Simulation summary

With GGA-PBEsol, we obtain for Chevrel-phase Mo6SrS8 a near-Fermi-level density of states (DOS, window half-width ≈ 0.4 eV) of 0.536 states/eV per atom.

With MACE-MPA-0 (machine-learned potential), we obtain for the (100) surface of AuSn4Sb2 (space group C2/m) (11.9 Å film) a γ_surf of 0.2 J/m^2.

Calculations on a (001) thin film of PdLaGe2 (about 9 Å thick, with Lu for the outermost La) with GGA-PBEsol yield a near-Fermi-level density of states (DOS, window half-width ≈ 0.2 eV) of 0.528 states/eV per atom.

With rVV10, we obtain for an ultrathin sheet of YPSe4 (space group P-1, No. 2) (1 layer) an E_vac − E_CBM of 4.8 eV.